Simulation summary

| crystal | system | method | remark | solution energy (taking up bixbyite Y2O3 and H2O and giving off monoclinic HfO2) [eV per Y] | magnitude of the change on doping in the vacuum-level step [eV] |
|---|---|---|---|---|---|
| freestanding HfO2 membrane with (101) faces and 6 cation layers, derived from the tetragonal P42/nmc polymorph | indexed on a 3.6 × 3.6 × 5.2 Å cell, bare, doped with 1 Y for Hf and 1 interstitial H per 45 Å² cell, dopants in the middle layers | r2SCAN+rVV10 | not checked against measurements; the doped film is only metastable | 0.321 | 0.16 |